DFT results

Q: What does r²SCAN + a Boltzmann size-effect model give for AuCd-type IrMo (single-crystalline, (010) top surface, I ∥ [100], specularity parameter p = 0 at all surfaces) (remark: not checked against measurements; its bulk resistivity comes from a calculation that missed its lab check; the phonons aren't converged)?
A: The resistivity at 295 K for a film thickness of 5 nm is 16.8 micro-ohm cm, the resistivity at 295 K for a film thickness of 10 nm is 14.1 micro-ohm cm and the resistivity at 295 K for a film thickness of 20 nm is 12.6 micro-ohm cm.

Task: estimate the LDA result for La–Sc co-doped polar o-phase HfO2 (Pca2_1) with La on 6.25% and Sc on 6.25% of cation sites, compensated by vacancies on 3.12% of O sites (0 GPa, Hf28La2Sc2O62 quasirandom supercell, single configuration) (remark: not checked against measurements).
Answer: BH 211 GPa and GH 101 GPa

Q: What does rev-vdW-DF2 give for AlFI3 on the γ-TiAl(110) surface terminated by Al?
A: The minimum adsorbate–surface F–Al distance is 1.92 angstrom, the minimum adsorbate–surface I–Al distance is 3.05 angstrom, the d(Al–F) in the adsorbate is 1.76 angstrom and the r_max(Al–I), adsorbate-internal bonds is 2.58 angstrom.

Q: What does RPBE//rev-vdW-DF2 give for the reaction Ru(C6H6)(chd)* + O* → Ru(cyclo[CH2CHCHCHCHCH])(C6H6)* + OH* on Ru(0001) precovered with 7.5 O per nm² (1.59 nm² cell, chd: 1,3-cyclohexadiene)?
A: The activation barrier from reactants adsorbed at infinite separation is 0.93 eV.